Formula  Symmetry  Theory  Result
TlKH2Cl4  I422  r²SCAN  mean atomic volume 24.1 Å³ per atom
Ba3AlB3O9  R-3  r²SCAN  2p orbital population per O atom (occupied states) 5.1; VBM-referenced center of mass of the occupied O 2p partial DOS -2.49 eV